First-principles data

Si-I, platinum at a substitutional site complexed with a hydrogen interstitial, spin-polarized, total moment 1 μB at charge state 0 and 0 μB at charge state -1; hybrid DFT (HSE06) (remark: the spin is unsure; such values missed their lab check); structural relaxation energy of the q = 0 state from the atomic positions of the q = -1 state: 0.15 eV; SHR in charge state 0, from the geometry of charge state -1: 13; ħω_eff, charge state q = 0, along the 0/-1 configuration coordinate: 11 meV; structural relaxation energy of the q = -1 state from the atomic positions of the q = 0 state: 0.14 eV; SHR in charge state -1, from the geometry of charge state 0: 9.7; ħω_eff, charge state q = -1, along the 0/-1 configuration coordinate: 15 meV
wurtzite GaN, nitrogen vacancy, spin-polarized, total moment 0 μB at charge state +1 and 1 μB at charge state 0; hybrid DFT (HSE06) (remark: from an extrapolated curve; such values missed their lab check); structural relaxation energy of the q = 0 state from the atomic positions of the q = +1 state: 0.65 eV; SHR in charge state 0, from the geometry of charge state +1: 22
rutile GeO2 (space group P42/mnm), Ti on Ge's site, net spin 0 μB at charge 0 and 1 μB at charge -1; DFT (r2SCAN) (remark: one charge would lose its carrier to a band; such values missed their lab check); structural relaxation energy of the q = 0 state from the atomic positions of the q = -1 state: 0.72 eV; SHR in charge state 0, from the geometry of charge state -1: 9.2; ħω_eff, charge state q = 0, along the 0/-1 configuration coordinate: 69 meV; ħω_eff, charge state q = -1, along the 0/-1 configuration coordinate: 59 meV; free-to-bound emission linewidth at 0 K (hole capture in charge state -1): 0.58 eV
4H-SiC (space group P63mc, hexagonal), carbon-site fluorine, at the k site of C, total magnetic moment 1 μ_B for q = +2 and 0 μ_B for q = +1; HISS (remark: one charge is never the lowest (negative U); such values missed their lab check); structural relaxation energy of the q = +2 state from the atomic positions of the q = +1 state: 1.17 eV; SHR in charge state +2, from the geometry of charge state +1: 39; ħω_eff, charge state q = +2, along the +2/+1 configuration coordinate: 29 meV; structural relaxation energy of the q = +1 state from the atomic positions of the q = +2 state: 0.82 eV; SHR in charge state +1, from the geometry of charge state +2: 21; ħω_eff, charge state q = +1, along the +2/+1 configuration coordinate: 35 meV
InGaZnO4 (space group P2/m, monoclinic), oxygen-site sulfur, ordered-cation cell, O site, neighbours 1 Ga + 3 In, d_avg = 2.15 Å, M = 0 μB (q = +6), M = 1 μB (q = +5), metastable at q = +6; hybrid DFT (HSE06) (remark: it has rearranged away from the named sites; the same atoms are lower as another defect; one charge is never the lowest (negative U); an unsure charge correction; such values missed their lab check); structural relaxation energy of the q = +6 state from the atomic positions of the q = +5 state: 2.16 eV; SHR in charge state +6, from the geometry of charge state +5: 62; ħω_eff, charge state q = +6, along the +6/+5 configuration coordinate: 32 meV; ħω_eff, charge state q = +5, along the +6/+5 configuration coordinate: 26 meV
w-AlN, aluminum-site beryllium complexed with an aluminum vacancy, spin-polarized, total moment 0 μB at charge state 0 and 1 μB at charge state -1; DFT (r2SCAN) (remark: the spin is unsure; may be a broken-symmetry spin state; such values missed their lab check); structural relaxation energy of the q = 0 state from the atomic positions of the q = -1 state: 0.46 eV; SHR in charge state 0, from the geometry of charge state -1: 7.0; ħω_eff, charge state q = 0, along the 0/-1 configuration coordinate: 50 meV; structural relaxation energy of the q = -1 state from the atomic positions of the q = 0 state: 0.45 eV; SHR in charge state -1, from the geometry of charge state 0: 6.9; ħω_eff, charge state q = -1, along the 0/-1 configuration coordinate: 50 meV
diamond-cubic Ge, copper at a substitutional site, spin-polarized, total moment 1 μB at charge state 0 and 2 μB at charge state -1; DD-r2SCAN (remark: the spin is unsure; depends on the cell's size; such values missed their lab check); structural relaxation energy of the q = 0 state from the atomic positions of the q = -1 state: 0.02 eV; SHR in charge state 0, from the geometry of charge state -1: 2.7; ħω_eff, charge state q = 0, along the 0/-1 configuration coordinate: 8 meV; structural relaxation energy of the q = -1 state from the atomic positions of the q = 0 state: 0.03 eV; SHR in charge state -1, from the geometry of charge state 0: 3.5; ħω_eff, charge state q = -1, along the 0/-1 configuration coordinate: 8 meV
alpha-quartz SiO2 (space group P3221), interstitial Li, net spin 1 μB at charge 0 and 0 μB at charge -1; DFT (r2SCAN) (remark: one charge is never the lowest (negative U); from an extrapolated curve; such values missed their lab check); structural relaxation energy of the q = -1 state from the atomic positions of the q = 0 state: 3.43 eV